At the WC level, C9Si7 (Pm) (remark: doubtful: it includes the strain energy of another functional's geometry) shows an E_f of 0.41 eV per atom. According to MACE-MPA-0 (machine-learned potential), intermetallic NbWAl6 (Cmmm) has an E_f of -0.30 eV per atom. At the PBE level, ordered GeS0.2Te0.8 (I4/mmm) shows an E_f of -0.06 eV per atom. According to PW91, intermetallic Co5Cu3 (P-6m2) (remark: doubtful: it includes the strain energy of another functional's geometry) has an E_f of 0.04 eV per atom. According to PBEsol, defect chalcopyrite cadmium gallium selenide has an E_f of -0.59 eV per atom. According to PBE+D3(BJ), Ta3WSe8 (tantalum tungsten selenide) (Imm2) has an E_f of -0.73 eV per atom. At the r2SCAN+D3(BJ) level, InGaSeTe (R3m) shows an E_f of -0.48 eV per atom. At the RPBE level, Mn3SnP (manganese tin phosphide) (R-3m) (remark: doubtful: it includes the strain energy of another functional's geometry) shows an E_f of -0.01 eV per atom. According to PBE+U, Sr2NiAl6O12 (strontium nickel aluminum oxide) (R-3) has an E_f of -2.86 eV per atom. At the PET-OMAD-S (machine-learned potential) level, Pb2ZnCl6 (lead zinc chloride) (I4/mmm) shows an E_f of -1.04 eV per atom. According to PBE+U, LiSiVO5 (P21/m) has an E_f of -2.70 eV per atom. At the PBEsol level, Pb2HfTiO6 (lead hafnium titanium oxide) (I4mm) shows an E_f of -2.45 eV per atom.